With HSEsol, we obtain for UIr2Ge2 (I4/mmm) (+2% biaxial strain in the (001) plane) (remark: not the ground state) a calculated energy gap of 0.00 eV.
With PBEsol, we obtain for Ag6Bi2SC4O16 (Fd-3) a calculated energy gap of 0.00 eV.